Computed values

| compound | symmetry | system | method | remark | Fermi contact term for ⁶⁹Ga [MHz] | Ga-69 dipolar hyperfine constant A_dip (A∥ = A_iso + 2A_dip) [MHz] |
|---|---|---|---|---|---|---|
| wurtzite GaN | P63mc | Ca on Ga's site next to Ge on Ga's site, charge +1, spin 1/2, about C1 symmetry, nucleus: Ga with 4 N at 1.93 to 1.95 Å, 3.37 Å from the atom with the most spin | PBEsol on HSE06 geometries | the isotropic part lacks core polarization | -15.1 | 0.56 |